When the reaction Si-C + H2O → Si-OH + H-C of one molecule with one Si-C bond in amorphous SiOCN with 11% H (modelled as Si40O40N18C10H14) (at one 1.88 Å bond picked as typical, with the attacked Si bonded to 2 O, 1 N and 1 C, and the leaving C to 4 Si at angles of 105°, 111° and 122° to the bond) is calculated with rev-vdW-DF2 on r2SCAN+rVV10 geometries (remark: barely checked against measurements; the glass is a bond-switching model; probably about 0.2 eV too low, to judge by coupled cluster on molecules), the energy of the transition state with respect to the separated reactants (free molecule and glass) is 1.70 eV and the activation energy relative to the molecule's lowest-energy state next to the bond is 2.03 eV.